{"compound": "3C-SiC", "space_group": "F-43m", "system": "interstitial C, 3C polytype, charge 0, spin 1, about D2d symmetry, nucleus: Si with 4 C at 1.78 to 1.89 Å, 1.78 Å from the atom with the most spin, mean of 4 alike", "method": "r²SCAN on HSE06 geometries", "spin-up minus spin-down electron count in the atom's Voronoi cell [electrons]": 0.050}